When AsBiLa$_{4}$Se$_{2}$ in P2/m, #10 is calculated with r2SCAN, the formation energy is -1.92 eV per atom. When Sr incorporated on the Np sublattice ($\mathrm{Sr_{Np}}$) in Al$_{2}$Np in Fd$\bar{3}$m, #227 (with 25% strontium) is calculated with optB86b-vdW, the density of states N(E) averaged over approximately E$_{F}$ ± 0.4 eV is 1.613 states/eV per atom, the spin polarisation in the vicinity of the Fermi level is 65.99 %, the net spin magnetic moment per cell is 12.6 μB and the largest on-site spin moment is 3.891 μB. We ran PBEsol on Ag$_{4}$Au$_{4}$Sn in Imm2, #44 and found that its formation energy is -0.06 eV per atom. When the (110) facet of copper metavanadate in P$\bar{1}$, #2 (t$_{film}$ = 12.8 Å) is calculated with HSE06, the ionization potential (IP) is 9.15 eV. When Pt substituting for Li in LiSr3NbO6 in R-3c (1 in 4) is calculated with PBEsol, the net spin magnetic moment per cell is 1 μB and the largest on-site spin moment is 0.451 μB. In the lab, bulk CdK2S4Sn (monoclinic) shows a band gap of 2.2 eV. We ran HISS on the (100) facet of CdK$_{2}$S$_{4}$Sn in C2, #5 (t$_{film}$ = 7.1 Å) and found that its calculated band gap E$_{g}$ is 3.39 eV. When the (100) facet of Ag$_{4}$Cu in P4/nmm, #129 (t$_{film}$ = 8.6 Å) is calculated with PBEsol, the ⟨d$_{NN}$⟩ is 2.658 Å, the geometric slab thickness excluding atomic radii is 7.309 Å and the min. internuclear distance is 2.437 Å. We ran MACE-MPA-0 (machine-learned potential) on a free-standing 2D crystal of GeSeTe in P3m1, #156 (1 ML) (remark: doubtful: it includes the strain energy of another functional's geometry) and found that its formation energy is -0.04 eV per atom. When a neutral Ga vacancy (14-fold site) in ScCoGa3 in Pm-3m (30-atom cell, from the pure elements) is calculated with MACE-MPA-0 (machine-learned potential), the formation enthalpy is 1.15 eV. We ran TM on the (010) facet of AtCaHO in C2/m, #12 (t$_{film}$ = 6.2 Å) and found that its calculated band gap E$_{g}$ is 3.28 eV. We ran HSE06 on Au$_{4}$BiPd$_{4}$ in I4/mmm, #139 and found that its density of states N(E) averaged over approximately E$_{F}$ ± 0.2 eV is 0.281 states/eV per atom. We ran r2SCAN on a sheet of HfTeSe4 in C2/m (3 layers) and found that its harmonic average of the effective mass of holes over crystal directions is 0.196 m₀. When a neutral missing Ru atom ($\mathrm{v_{Ru}}$) in Co$_{2}$CuRu in P4/mmm, #123 (32-atom simulation cell, with respect to the elemental phases) is calculated with r2SCAN+rVV10, the formation enthalpy is 2.07 eV. We ran Stillinger-Weber (force field) on CdTe$_{2}$Zn in Cm, #8 and found that its average volume per atom is 31.0 A^3/atom. We ran r2SCAN on a film, in (010) orientation, of PdZn$_{5}$ (thickness ~12 Å, In replacing the outermost Zn atoms) and found that its density of states N(E) averaged over approximately E$_{F}$ ± 0.2 eV is 0.279 states/eV per atom. We ran PET-MAD-S 1.6 (machine-learned potential) on a neutral missing Rh atom ($\mathrm{v_{Rh}}$) (next to 2 Al and 10 Rh) in AlRh$_{7}$ in Fm$\bar{3}$m, #225 (aluminum-rich, 32 atoms/cell) and found that its formation enthalpy is 1.76 eV. When Mn substituting for Mg in MgSn2 in R32 (1 in 8) is calculated with PBEsol (remark: doubtful), the density of states N(E) averaged over approximately E$_{F}$ ± 0.4 eV is 0.478 states/eV per atom. When Co$_{4}$Ge$_{3}$SiV$_{4}$ in P$\bar{4}$3m, #215 is calculated with SevenNet-l3i5 (machine-learned potential), the formation energy is -0.32 eV per atom. We ran N12 on Na incorporated on the Ba sublattice ($\mathrm{Na_{Ba}}$) in rhombohedral barium titanate in R3m, #160 (1 out of 9) (remark: doubtful) and found that its net spin magnetic moment per cell is 0.999 μB. When S incorporated on the Se sublattice ($\mathrm{S_{Se}}$) in Ag$_{3}$RbSe$_{2}$ in P$\bar{3}$m1, #164 (1 out of 12) is calculated with r2SCAN, the a-axis lattice constant is 5.846 Å, the lattice constant c is 6.322 Å, the average distance from the impurity site to the 3 nearest atoms is 2.400 Å and the volumetric strain based on volume per atom is -0.606 %. We ran PBEsol on MoP in P3m1 and found that its a-axis lattice constant is 3.207 Å and its lattice constant c is 3.173 Å. We ran PET-MAD-S 1.6 (machine-learned potential) on CdMgTe$_{5}$Zn$_{3}$ in Imm2, #44 and found that its G$_{Hill}$ is 19.24 GPa, its Young's modulus E in the Hill approximation is 50.12 GPa, its VRH Poisson's ratio is 0.303, its aggregate compressional wave velocity V$_{P}$ is 3.602 km/s, its S-wave velocity of the polycrystalline material is 1.916 km/s and its elastic Debye temperature θ$_{D}$ is 203.4 K. When the (111) facet of Cs$_{2}$I$_{6}$Po in Fm$\bar{3}$m, #225 (t$_{film}$ = 20.3 Å) is calculated with r2SCAN, the ionization potential (IP) is 6.04 eV. We ran rev-vdW-DF2 on As incorporated on the Ge sublattice ($\mathrm{As_{Ge}}$) in GeNi$_{3}$PtSi$_{3}$ in R3, #146 (1 out of 4) (remark: doubtful: the average over energy may be far from the value at the Fermi level itself, and can even change the other way) and found that its density of states N(E) averaged over approximately E$_{F}$ ± 0.4 eV is 0.410 states/eV per atom.